Simulation summary

H interstitial adjacent to the In-terminated InAs(001)/Al2O3 interface, 2.0 Å into the InAs from interface 2, the lower cation-terminated (001) face of InAs against Al2O3, bonded to 1 As at charge +1, bonded to 1 In at charge -1; TASK (remark: one site in one model; includes a wider rearrangement of the stack; not converged with the cell's size; the same calculation in HSE06 missed its lab check); effective Hubbard correlation energy U of the defect at charge 0 -1.18 eV
uncoated AlN(10-10) substrate, ordered monolayer of the carboxylic acid C9H18O2 (R-COOH → RCOO* + H*, R = octyl, H* on a surface anion), 4.32 × 10¹⁴ molecules/cm², 2 per cell; rev-vdW-DF2; N_gauche in the tails 0 per cell; number of adsorbate–surface bonds averaged over the molecules 1.5 per molecule; average O–Al bond length (molecule–surface) 1.84 Å
alpha-Al2O3 [R-3c], Ca on Al's site next to Hf on Al's site, charge -1, spin 1/2, about C3 symmetry, nucleus: Al with 6 O at 1.84 to 2.01 Å, 3.52 Å from the atom with the most spin, mean of 3 alike; r2SCAN on HSE06 geometries; ²⁷Al C_Q -4.15 MHz; site spin magnetisation (Voronoi-cell integration) 0.001 electrons
clean (2×2)-reconstructed GaN(000-1) with gallium adatoms, neutral Sn atom on Ga's site, 1.05 nm² surface cell; rev-vdW-DF2//r2SCAN+rVV10 (remark: r2SCAN+rVV10 missed its lab check; the polar slab has an unscreened field; the reference has a trapped carrier, so it depends on that one's depth); E_seg(L6→adatom), negative for favourable segregation -1.53 eV; E_seg (layer 6 → layer 2), negative if favorable -0.70 eV; segregation energy from the sixth to the fourth atomic layer, negative if favourable -0.24 eV
the reaction Sc(Me-amd)3* → Sc(CH3NC(CH3)NCH2)(Me-amd)2* + H* on Al/Sc-terminated Al3Sc(111) precovered with 3.4 C2H5 per nm², 2.03 nm² cell, Me-amd: N,N'-dimethylacetamidinate; optB88-vdW//rev-vdW-DF2 (remark: the same calculation in rev-vdW-DF2 missed its lab check on clean surfaces' barriers); forward activation barrier from the adsorbed reactant 1.07 eV; TS energy vs. gas-phase reactant -0.78 eV; change in transition-state energy from the clean surface, with both energies relative to the gas 1.03 eV
Pb-substituted Si3Ge (P-4m2, 3.12% of Ge atoms replaced, dopant density 3.8×10²⁰ cm⁻³), ordered alloy phase, periodic dopants in the neutral charge state, undoped r2SCAN lattice vectors, spin-orbit effects omitted; TASK on r2SCAN geometries (remark: not checked against measurements); doping-induced valence band edge shift (aligned at the host cores) 0.034 eV; spectral weight retained by the valence band edge 97 %; proportion of the VBM wavefunction residing on Pb 2.6 %; E_C(doped) − E_C(undoped) with the host cores aligned -0.031 eV; CBM spectral weight 99 %; Pb character of the CBM 2.6 %
Ga2O3 in the amorphous state, O atom (neighbours Ga at 1.85 Å (which has 4 O), Ga at 1.87 Å (4 O), Ga at 1.95 Å (5 O); 3.12 Å from the defect) at an O vacancy (charge 0; the missing O was bonded to 3 Ga; nearest metals Ga at 1.6 Å, Ga at 1.7 Å, Ga at 1.8 Å, Ga at 3.2 Å and Ga at 3.4 Å); r2SCAN (remark: not checked against measurements; a learned potential made the glass; with the core hole its sign may differ); O 1s BE shift (initial state only) vs. mean O BE of the defect-free film 0.04 eV; initial-state O 1s core-level binding energy shift relative to the same atom in the defect-free structure 0.25 eV
Al(CH3CH(CH2)CH3)3 adsorbed on Al-terminated RuAl(100) precovered with 14.9 Al per nm², surface cell area 1.61 nm²; r2SCAN+rVV10//rev-vdW-DF2 (remark: the same calculation in rev-vdW-DF2 missed its lab check on clean surfaces; an adsorbed state may be short-lived; the layer is metastable; the clean surface was searched harder than the layer; it binds differently on the clean surface); E_ads − E_ads(clean surface), positive if weaker 0.67 eV
bare monoclinic-phase ZrO2 (-111) substrate, C atom (bonded to 2 O and C, and to O of the surface) of intact adsorbed CF3COOH, adsorbate coverage of 0.75 per nm²; PBEsol ΔSCF on r2SCAN+rVV10 geometries (remark: not checked against measurements; at best metastable, as a reacted form is lower; a bond of the surface opens); C 1s XPS chemical shift referenced to the C atom bonded to C and 2 O in the free CF3COOH molecule -1.72 eV
(110) facet of NiF2, reaction Ni* + F* + HCOOH(g) → Ni(HCOO)* + HF(g) at a top Ni atom (originally bonded to 5 F), 1.20 nm² surface cell; r2SCAN+rVV10 (remark: not checked against measurements); reaction energy of the ligand uptake step -0.79 eV
otherwise H-passivated Ge(110) surface, reaction I* + H* → HI(g) (recombinative desorption) at two bonded surface atoms (Ge-I and Sn-H), 1.36 nm² surface cell; HSE06-D3(BJ)//r2SCAN+rVV10 with a ωB97M-V cluster correction (remark: r2SCAN+rVV10 missed its lab check on barriers); activation energy 1.85 eV; reverse barrier from the adsorbed products 0.22 eV; overall barrier height, largest energy difference between any state and a later, higher one, counting desorption 2.12 eV
tin-doped wurtzite ZnO (2.08% of the cation sites) with 2.08% compensating cation vacancies, zero external stress, single Zn46SnO48 SQS cell, lowest-lying free (unconstrained) switching path found, 48-f.u. cell; r2SCAN (remark: not checked against measurements); energy barrier to polarisation reversal, ΔE_b 51.0 meV per formula unit
wurtzite AlN with Mg and Hf substituting for 25% and 25% of all cations, respectively, and successively filling neighboring (0001) planes, relaxed lattice, Al24Mg12Hf12N48 simulation cell, single ferroelectric domain; r2SCAN (remark: the same calculation in r2SCAN+rVV10 missed its lab check); piezoelectric tensor component d33 9.8 pm/V; piezoelectric tensor component d31 -4.1 pm/V; piezoelectric tensor component d15 -5.8 pm/V; d33,f with in-plane substrate clamping, along c 5.86 pm/V
gallium arsenide, W interstitial defect, N↑ − N↓ equivalent to 3 μB at q = +3 and 2 μB at q = +2; DD-r2SCAN (remark: from an extrapolated curve; such barriers missed their lab check, and real ones can be far lower); E_b,n (classical, CC diagram, q = +3 before capture) 1.68 eV
indium zinc oxide (amorphous, 1 In per 1 Zn), O atom (bonded to 3 In and 1 Zn; 3.99 Å from the defect) at interstitial H (charge +1; as a hydroxyl; nearest metals Zn at 2.5 Å, In at 2.6 Å, In at 2.6 Å, In at 2.7 Å and In at 3.1 Å); r2SCAN (remark: such values missed their lab check; a learned potential made the glass; includes a lasting rearrangement of the glass); C_Q(¹⁷O) 2.23 MHz; quadrupole asymmetry parameter η 0.56
formation of Nb((CH3)3CNH)(N(CH3)2)3(NH2NH) from Nb((CH3)3CN)(N(CH3)2)3 and N2H4 in the gas phase; ωB97X-D3(BJ); H···N distance for the cleaved bond in the product 2.31 Å; MBO of the broken H–N bond in the product 0.00; product Nb-N bond length (bond formed by the reaction) 2.09 Å; BO_Mayer(Nb–N) of the new bond in the product 1.32; product H-N bond length (bond formed by the reaction) 1.01 Å; BO_Mayer(H–N) of the new bond in the product 0.93
θ-TaN [P-6m2], Ni on Ta's site next to a vacancy of Ta, in the lowest form on its migration path; RPBE (remark: a rival form or path lies close; not checked against measurements); relaxation volume -3.8 Å³
amorphous 2:1:3 indium-gallium-zinc oxide, H atom (neighbours In at 1.79 Å (which has 5 O); nearest O at 2.84 and 2.88 Å) at an O vacancy holding one H (charge -1; as H on metal; the missing O was bonded to 3 In; nearest metals In at 2.1 Å, In at 2.6 Å, In at 2.6 Å, Ga at 2.6 Å and Ga at 3.1 Å); HSE06 on r2SCAN geometries (remark: such values missed their lab check, which had only other elements; a learned potential made the glass; the structure isn't a minimum in HSE06; it may ionize in a larger cell; metals trap two of the electrons, and in HSE06 such forms are almost never as stable as charge +1); ²H QCC (C_Q) 0.051 MHz; quadrupole asymmetry parameter η 0.02
N2O* dissociation to NO* and N* on the Ru(0001) surface at a Cp precoverage of 1.9 nm⁻², surface cell area 1.59 nm²; rev-vdW-DF2 (remark: this method missed its lab check on clean surfaces' barriers); forward activation barrier from the adsorbed reactant 0.14 eV; transition-state energy relative to the separately adsorbed products 2.16 eV; TS energy vs. gas-phase reactant -1.36 eV
C on N's site near the interface of Al2O3 on GaN(0001), 4.1 Å into the GaN from interface 1, the Ga face, (0001), of GaN against Al2O3; r2SCAN (remark: one site in one model; shallow levels aren't counted); stable charge state at the VBM of GaN 0.00 e; favored charge state under n-type-limit conditions, E_F = E_C of GaN -1 e
cubic silicon [Fd-3m, no. 227], interstitial V at the perfect 60° dislocation, Burgers vector 1/2⟨110⟩, line along ⟨110⟩, glide plane (111), core structure: glide set, with a 5/7 ring and its core atoms paired along the line, one defect per 15.4 Å of line; dielectric-dependent r2SCAN hybrid on r2SCAN geometries (remark: the same calculation in r2SCAN missed its lab check); segregation energy to the dislocation for charge state +1, sign chosen so that positive means attraction 0.37 eV
the second transition state in the aqueous cleavage of the Ge-Ge bond of GeH(GeH3)(OH)-GeH3 (a cluster model of germanium) by NH2O⁻, 3 further explicit waters, etchant at 1 mol/L, associative path; at this point: Ge-Ge breaks; B3LYP-D4/C-PCM (remark: the vibrations don't confirm a saddle); Ge–Ge_LG distance (LG: leaving group) 3.632 Å; abs(ν_imag) 28 cm⁻¹
amorphous 4:1:1 indium-gallium-zinc oxide, In atom (bonded to 5 O; to 6 O without the defect; 2.56 Å from the defect) at an O vacancy (charge +2; the missing O was bonded to 4 In; nearest metals In at 2.0 Å, In at 2.3 Å, In at 2.5 Å, In at 2.6 Å and In at 3.1 Å); LAK on r2SCAN geometries (remark: such values missed their lab check, which had only other elements; a learned potential made the glass; includes a lasting rearrangement of the glass); C_Q(¹¹⁵In) 270 MHz
hydrogen interstitial (H_i) in a-In-Si-Zn-O with In:Si:Zn = 3:1:2, average over sites; HSE06 (remark: a learned potential made the glass; not checked against measurements); E_m,min for one proton hop to another O, q = +1 0.70 eV